Calculated properties

Crystal & Space group & Theory & Remark & Formation energy from the elements [eV/atom] \\
\hline
chromium cobalt germanide (CrCoGe) & No. 189 & DFT (PBEsol) & - & -0.09 \\
TaMoWReSe8 & No. 25 & rVV10 & - & -0.46 \\
zirconium bismuth antimonide (Zr2BiSb3) & No. 42 & hybrid DFT (HSE06) & doubtful: it includes the strain energy of another functional's geometry & -0.58 \\
Cr3Ru7 intermetallic & No. 12 & hybrid DFT (HSE06) & doubtful: it includes the strain energy of another functional's geometry & 0.50 \\